{"compound": "Ca2Pd3Be", "space_group": "R-3m", "method": "DFT (r2SCAN)", "formation energy [eV/atom]": -0.6}
{"compound": "KLuAgTe4", "space_group": "P4/nmm", "method": "r2SCAN+rVV10", "volumetric mass density [g/cm³]": 6.76, "cohesive energy [eV/atom]": 3.53, "DOS at EF [per eV per atom]": 0.251}
{"compound": "VP₂O₇", "space_group": "Fdd2", "method": "r2SCAN+U", "maximum local magnetic moment [μ_B]": 0.72, "volume magnetization μ0M [T]": 0.00, "energy by which FM order is favored over the best competing order [meV per magnetic atom]": -1}
{"compound": "MnZrNb₂O₈", "space_group": "P2", "method": "r2SCAN+U", "volumetric mass density [g/cm³]": 5.34, "E_compound − E_competing phases [meV/atom]": 15}